[r2SCAN] NaCuTiSeS2 (Cmcm, #63): mean Bader atomic volume of sodium = 9.7 Å3, mean Bader atomic volume of copper = 12.3 Å3, mean Bader atomic volume of titanium = 9.4 Å3, mean Bader atomic volume of selenium = 28.1 Å3, mean Bader atomic volume of sulfur = 27.8 Å3
[r2SCAN] LiMgPd4Sn2 (R-3m, #166): mean Bader atomic volume of lithium = 3.4 Å3, mean Bader atomic volume of magnesium = 5.4 Å3, mean Bader atomic volume of palladium = 20.9 Å3, mean Bader atomic volume of tin = 18.6 Å3
[r2SCAN] Chevrel phase HoMo6S8: mean Bader atomic volume of holmium = 16.2 Å3, mean Bader atomic volume of molybdenum = 13.2 Å3, mean Bader atomic volume of sulfur = 22.0 Å3
[r2SCAN] MgZn2-type ZrRe2: mean Bader atomic volume of zirconium = 13.4 Å3, mean Bader atomic volume of rhenium = 19.4 Å3
[r2SCAN+U] NiPdO3 (Imm2, #44): mean Bader atomic volume of nickel = 8.6 Å3, mean Bader atomic volume of palladium = 11.2 Å3, mean Bader atomic volume of oxygen = 11.7 Å3
[r2SCAN] Cu3Zn2Ga (Cmmm, #65): mean Bader atomic volume of copper = 12.7 Å3, mean Bader atomic volume of zinc = 12.2 Å3, mean Bader atomic volume of gallium = 13.4 Å3
[r2SCAN+rVV10] C16H10Fe2N2O5S (P-1): mean Bader atomic volume of nitrogen = 11.8 Å3, mean Bader atomic volume of hydrogen = 6.3 Å3, mean Bader atomic volume of iron = 9.3 Å3, mean Bader atomic volume of carbon = 10.5 Å3, mean Bader atomic volume of oxygen = 19.3 Å3, mean Bader atomic volume of sulfur = 22.7 Å3
[r2SCAN] Ba4Lu6O13 (Iba2, #45): mean Bader atomic volume of barium = 24.2 Å3, mean Bader atomic volume of lutetium = 12.9 Å3, mean Bader atomic volume of oxygen = 15.9 Å3
[r2SCAN] La8PtGa2 (C2/m, #12): mean Bader atomic volume of lanthanum = 29.5 Å3, mean Bader atomic volume of platinum = 35.2 Å3, mean Bader atomic volume of gallium = 33.4 Å3
[r2SCAN] Fr3LaSb2O6 (P-3m1, #164): mean Bader atomic volume of francium = 39.1 Å3, mean Bader atomic volume of lanthanum = 18.9 Å3, mean Bader atomic volume of antimony = 28.8 Å3, mean Bader atomic volume of oxygen = 16.8 Å3
[r2SCAN+rVV10] Tl3Pu2TiSe6 (C2/m): mean Bader atomic volume of thallium = 30.2 Å3, mean Bader atomic volume of plutonium = 21.5 Å3, mean Bader atomic volume of titanium = 11.3 Å3, mean Bader atomic volume of selenium = 31.4 Å3
[r2SCAN+rVV10] FrAmSe4 (P4/nbm): mean Bader atomic volume of francium = 42.9 Å3, mean Bader atomic volume of americium = 20.7 Å3, mean Bader atomic volume of selenium = 29.6 Å3
[r2SCAN+rVV10] KCmNb6Cl18 (R3): mean Bader atomic volume of potassium = 22.3 Å3, ⟨V_Bader⟩(Cm) = 19.2 Å3, mean Bader atomic volume of niobium = 13.7 Å3, mean Bader atomic volume of chlorine = 27.3 Å3
[r2SCAN] CaCo2SbN (Cmcm, #63): mean Bader atomic volume of calcium = 12.7 Å3, mean Bader atomic volume of cobalt = 13.6 Å3, mean Bader atomic volume of antimony = 24.2 Å3, mean Bader atomic volume of nitrogen = 13.8 Å3
[r2SCAN+U+rVV10] Cs2RbCrCl6 (Fm-3m, #225): mean Bader atomic volume of cesium = 40.6 Å3, mean Bader atomic volume of rubidium = 24.7 Å3, mean Bader atomic volume of chromium = 9.0 Å3, mean Bader atomic volume of chlorine = 32.7 Å3
[r2SCAN+rVV10] Cs2SrCd2S4 (C2/m, #12): mean Bader atomic volume of cesium = 37.7 Å3, mean Bader atomic volume of strontium = 18.6 Å3, mean Bader atomic volume of cadmium = 19.6 Å3, mean Bader atomic volume of sulfur = 33.5 Å3